Simulation summary

DFT (PBEsol) gives polar orthorhombic (Pca21) Hf0.5Zr0.5O2 with Sr on 6.25% of the cation sites and Nb on 12.5% of the cation sites (stress-free, one quasi-random Hf13Zr13Nb4Sr2O64 cell) (remark: not checked against measurements) a lattice constant a of 5.257 Å, a lattice parameter b of 5.047 Å and a lattice parameter c of 5.098 Å. rev-vdW-DF2 gives an ordered monolayer of the thiol C18H38S (R-SH → RS* + ½ H2, R = octadecyl) on clean Ru(0001) single-crystal surface (packing density 3.97 molecules/nm², 1 per supercell) a number of gauche defects in the tails of 0 per cell, an average number of bonds to the surface of 2 per molecule and an average S–Ru bond length (molecule–surface) of 2.36 Å. ωB97M-V/SMD//B3LYP-D4 predicts that Sn–O bond cleavage in Sn(OH)-OSnOH (a cluster model of SnO) by HF₂⁻ in aqueous solution (3 additional explicit water molecules, 1 M etchant, pathway in which the metal first binds the incoming group) (remark: this method missed its lab check; no saddle was found, so a constrained structure stands in for it; includes the metal's uptake of water; the metal may hold too few waters; forms with a further bridge, which can be much lower, were left out) has a Gibbs free energy of TS3 (Sn-O bond cleavage) relative to the separated reactants at 25 °C of -86.0 kJ/mol. LAK on r²SCAN geometries gives an O atom (bonded to 3 In and 1 Zn; 3.99 Å from the defect) at an O vacancy holding two H (charge +2; as one H on metal and a hydroxyl; the missing O was bonded to 1 In, 1 Ga and 2 Zn; nearest metals Zn at 2.0 Å, Zn at 2.0 Å, In at 2.2 Å, Ga at 2.4 Å and Zn at 3.4 Å) in amorphous mixed oxide of indium, gallium and zinc in the atomic proportions 1:1:2 (remark: such values missed their lab check; a learned potential made the glass) an oxygen-17 quadrupolar coupling C_Q of -2.50 MHz. HSE06 on r²SCAN+rVV10 geometries gives a bilayer of GaSe-type GaInSe2 (Se-In-Ga-Se from the bottom) on ZrSe2 in AbC AbbA stacking (stacking listed bottom to top, anions in uppercase, layers strained to a common in-plane lattice constant) (remark: not checked against measurements) a zone-center VBM energy with the top-side vacuum level set to zero of -5.989 eV, a VBM weight on layer 1 from the bottom of 98 %, a VBM weight on layer 2 from the bottom of 2 %, an E_C(M) − E_vac,top of -4.665 eV, a layer 1 contribution to the CBM (layers counted from the bottom) of 99 % and a layer 2 contribution to the CBM (layers counted from the bottom) of 1 %. harmonic transition-state theory on optB88-vdW//rev-vdW-DF2 gives the reaction Ni(Cp)* + H* → Ni* + CpH* on Al-terminated Ni2Al3(10-11) (remark: the same calculation in rev-vdW-DF2 missed its lab check on barriers; the saddle is only one stage's, and another may be higher; DFT didn't follow the whole path) a log₁₀(k_1/s⁻¹), forward step, per site with θ = 1 for each adsorbed reactant, T = 200 °C of -12.8, a log₁₀(k_1/s⁻¹), forward step, per site with θ = 1 for each adsorbed reactant, T = 300 °C of -8.7, a log₁₀(k_1/s⁻¹), forward step, per site with θ = 1 for each adsorbed reactant, T = 400 °C of -5.9 and a common logarithm of the rate constant of the back reaction in s⁻¹ per site, at 300 °C and unit coverages of 0.2. CCSD(T)//ωB97X-D3(BJ) gives the gas-phase dissociative ionization e⁻ + YCl2(NMe2) → YCl(NMe2) + Cl⁺ + 2 e⁻ (remark: not checked against measurements) an E_th (thermochemical, 0 K) of 18.30 eV. PBEsol ΔSCF on r²SCAN+rVV10 geometries gives a surface Si atom (bonded to C and 2 Si, and to O of the adsorbate; 1.6 Å below the adsorbate-free surface's top heavy atom) beside reacted RuO4 (split into HORu (with H from the slab, on C) and 3 × O (on Si)) on Si(111), with one CH3 on each top Si atom (coverage 0.87 per nm²) (remark: its lab check passed, but had no case like this; other products may be lower) a binding energy E_b of the silicon 2p3/2 level with respect to the vacuum level of the surface without adsorbates (calibrated to one measured line) of 104.17 eV and a Si 2p3/2 core-level shift with respect to the substrate line of 0.97 eV. HSE06 hybrid DFT predicts that the B_N defect in cubic BN (charge -1, spin 1/2, about C3v symmetry, nucleus: B with 4 B at 1.60 to 1.73 Å, part of the defect and with the most spin) has a ¹¹B nuclear quadrupole coupling eQV_zz/h of 3.75 MHz, an asymmetry parameter of the electric-field-gradient (EFG) tensor of 0.00, a spin density integrated over the atom's Voronoi cell of 0.347 electrons, a l = 0 projected spin population in the atom's PAW sphere of 0.011 electrons and a N_p↑ − N_p↓ in the atom's PAW sphere of 0.257 electrons. r²SCAN+rVV10 gives the reaction Sn(NMe2)4 → Sn(NMe2)3* + NMe2* (dissociative adsorption) on unpassivated monoclinic HfO₂(1̄11) surface (1.31 nm² simulation cell) a zero-point vibrational contribution to ΔE_ads in the pre-reaction state of 0.00 eV and a ZPE contribution to the overall reaction energy, from the separated reactants to the product of -0.01 eV. optB88-vdW//rev-vdW-DF2 gives CH3 adsorbed on Al-terminated γ-TiAl(110) precovered with 3.7 CH3CH(CH3)O per nm² (periodic surface cell of 1.37 square nanometres) (remark: the same calculation in rev-vdW-DF2 missed its lab check on clean surfaces; the search may have missed a lower arrangement of the layer) an adsorption energy E_ads (negative = bound) of -1.98 eV and an adsorption energy penalty vs. the clean surface (positive = weaker binding) of -0.09 eV. PBEsol on r²SCAN geometries predicts that Agᵢ migration in W (space group Pm3̄n) (remark: not checked against measurements) has a solution energy at the highest saddle point, relative to bulk Ag of 9.71 eV. RPBE gives a single Ti adatom at a B step (with a triangular microfacet) of Cu(111) (remark: the same calculation in r2SCAN+rVV10 missed its lab check on metal adatoms) an adsorption energy at the step foot, relative to the free atom (negative = bound) of -3.787 eV. HISS gives the C_O-Vac_O associate in α-quartz SiO₂ (μ_tot(q = 0) = 2 μB, μ_tot(q = -1) = 1 μB) (remark: the spin is unsure; from an extrapolated curve; such barriers missed their lab check, and real ones can be far lower) a classical barrier for electron capture at charge state 0 (configuration-coordinate diagram) of 1.30 eV. r²SCAN-D4//ωB97X-D3(BJ) gives the gas-phase dissociative ionization e⁻ + Hf(OMe)4(NMe3) → Hf(OMe)3(NMe3) + OCH3⁺ (rearranged) + 2 e⁻ (remark: not checked against measurements) an E_th (thermochemical, 0 K) of 12.36 eV. r2SCAN meta-GGA predicts that an H atom (neighbours Zn at 1.75 Å (which has 3 O), In at 1.88 Å (4 O); nearest O at 2.90 and 2.90 Å) at interstitial H (charge -1; as H on metal; nearest metals Zn at 1.7 Å, In at 1.9 Å, Zn at 2.9 Å, Zn at 3.4 Å and Ga at 3.5 Å) in amorphous mixed oxide of indium, gallium and zinc in the atomic proportions 2:1:3 (remark: such values missed their lab check, which had only other elements; a learned potential made the glass; usually not the lowest form at this charge; includes a lasting rearrangement of the glass) has a ²H NMR quadrupolar coupling parameter C_Q of 0.060 MHz and an EFG tensor asymmetry of 0.21.